Task: estimate the ωB97M-V//ωB97X-D3(BJ) result for the product complex of the gas-phase protolysis Ni(CH2CHCH2)Cp + CH3CH2OH → Ni(CH2CHCH2)(CH3CH2O) + CpH (singlet) (remark: not checked against measurements).
Answer: enthalpy at 298 K with respect to the infinitely separated reactants 58.1 kJ mol⁻¹

Task: estimate the PBE0-D3(BJ)//ωB97X-D3(BJ) result for the reactant complex of the gas-phase abstraction Sn(N(CH3)2)4 + CH3 → Sn(CH3NCH2)(N(CH3)2)3 + CH4 (doublet) (remark: not checked against measurements).
Answer: enthalpy at 298 K with respect to the infinitely separated reactants -7.5 kJ mol⁻¹

Task: estimate the r2SCAN-D4//ωB97X-D3(BJ) result for the reactant complex of the gas-phase abstraction Al(CH3CH(CH3)O)(CH3)2 + NH2 → Al(CH3C(CH3)O)(CH3)2 + NH3 (doublet) (remark: not checked against measurements).
Answer: enthalpy at 298 K with respect to the infinitely separated reactants -131.8 kJ mol⁻¹

Task: estimate the PBE0-D3(BJ)//ωB97X-D3(BJ) result for the reactant complex of the gas-phase protolysis Ir(acac)(cod) + HN(CH3)2 → Ir(N(CH3)2)(cod) + Hacac (singlet; Hacac: acetylacetone (enol), acac: acetylacetonate, cod: 1,5-cyclooctadiene) (remark: not checked against measurements).
Answer: enthalpy at 298 K with respect to the infinitely separated reactants -17.6 kJ mol⁻¹

Q: What does r2SCAN-D4//ωB97X-D3(BJ) give for the reactant complex of the gas-phase protolysis Hf(NH2)2I2 + NH3 → Hf(NH2)3I + HI (singlet) (remark: not checked against measurements)?
A: The enthalpy at 298 K with respect to the infinitely separated reactants is -80.7 kJ mol⁻¹.

Q: What does PW6B95-D3(BJ)//ωB97X-D3(BJ) give for the initial complex of ReF₆ with Al(CH₃)₂Cl on the gas-phase ligand-exchange pathway to ReClF₅ + Al(CH₃)₂F (doublet) (remark: not checked against measurements; strong spin-orbit coupling is left out)?
A: The enthalpy at 298 K with respect to the infinitely separated reactants is -29.3 kJ mol⁻¹.

Task: estimate the ωB97M-V//ωB97X-D3(BJ) result for the reactant complex of the gas-phase abstraction Ru(CH2CHCH2)2(cod) + OH → Ru(cyclo[CH2CH2CHCHCH2CHCHCH])(CH2CHCH2)2 + H2O (doublet; cod: 1,5-cyclooctadiene) (remark: not checked against measurements).
Answer: enthalpy at 298 K with respect to the infinitely separated reactants -3.0 kJ mol⁻¹

Task: estimate the PBE0-D3(BJ)//ωB97X-D3(BJ) result for the product complex of the gas-phase protolysis Hf(N(CH3)2)4 + HI → Hf(N(CH3)2)3I + HN(CH3)2 (singlet) (remark: not checked against measurements).
Answer: enthalpy at 298 K with respect to the infinitely separated reactants -175.6 kJ mol⁻¹

Q: What does r2SCAN-D4//ωB97X-D3(BJ) give for the Pt(CH₃)₂(CO)₂···SiF₂ reactant complex on the gas-phase insertion pathway to Pt(SiF₂CH₃)(CH₃)(CO)₂ (singlet) (remark: not checked against measurements)?
A: The enthalpy at 298 K with respect to the infinitely separated reactants is -55.5 kJ mol⁻¹.

Q: What does PBE0-D3(BJ)//ωB97X-D3(BJ) give for the product complex of the gas-phase silylation Co(EtCp)2 + SiH4 → Co(EtCp)(SiH3) + EtCpH (doublet; EtCpH: 1-ethylcyclopentadiene) (remark: not checked against measurements)?
A: The enthalpy at 298 K with respect to the infinitely separated reactants is 33.6 kJ mol⁻¹.

Task: estimate the r2SCAN-D4//ωB97X-D3(BJ) result for an intermediate of the gas-phase ligand exchange Pt(acac)2 + SiH(CH3)3 → PtH(acac) + Si(CH3)3(OC(CH3)(CHC(CH3)(O))) (singlet, whose only reacting bonds are the old Pt-O and the new Pt-H; acac: acetylacetonate) (remark: not checked against measurements).
Answer: enthalpy at 298 K with respect to the infinitely separated reactants -64.6 kJ mol⁻¹

Q: What does ωB97M-V//ωB97X-D3(BJ) give for the reactant complex of the gas-phase reaction Hf(CH3O)3Cp + cyclo[NHSiH2NHSiH2] → Hf(NHSiH2NHSiH2OCH3)(CH3O)2Cp (singlet; second reactant: a molecular model of a silazane ring of two Si; surface modeled: silicon nitride) (remark: not checked against measurements; a structure keeps a stray imaginary mode)?
A: The enthalpy at 298 K with respect to the infinitely separated reactants is -29.9 kJ mol⁻¹.

Q: What does r2SCAN-D4//ωB97X-D3(BJ) give for the reactant complex of the gas-phase ligand exchange Ti(N(CH3)2)2Cl2 + Al(CH3)3 → Ti(N(CH3)2)(CH3)Cl2 + Al(N(CH3)2)(CH3)2 (singlet) (remark: not checked against measurements)?
A: The enthalpy at 298 K with respect to the infinitely separated reactants is -70.3 kJ mol⁻¹.

Q: What does PW6B95-D3(BJ)//ωB97X-D3(BJ) give for the product complex of the gas-phase silylation Ni(Me-amd)2 + SiH4 → Ni(Me-amd)(SiH3) + HMe-amd (singlet; HMe-amd: N,N'-dimethylacetamidine, Me-amd: N,N'-dimethylacetamidinate) (remark: not checked against measurements)?
A: The enthalpy at 298 K with respect to the infinitely separated reactants is -35.4 kJ mol⁻¹.

Task: estimate the ωB97M-V//ωB97X-D3(BJ) result for the InCl₃···SiHCl reactant complex on the gas-phase insertion pathway to In(SiHCl₂)Cl₂ (singlet) (remark: not checked against measurements).
Answer: enthalpy at 298 K with respect to the infinitely separated reactants -100.9 kJ mol⁻¹

Task: estimate the PW6B95-D3(BJ)//ωB97X-D3(BJ) result for the reactant complex of the gas-phase oxygen transfer Rh(hfac)(CO) + N2O → RhO(hfac)(CO) + N2 (singlet; hfac: hexafluoroacetylacetonate) (remark: not checked against measurements).
Answer: enthalpy at 298 K with respect to the infinitely separated reactants -98.9 kJ mol⁻¹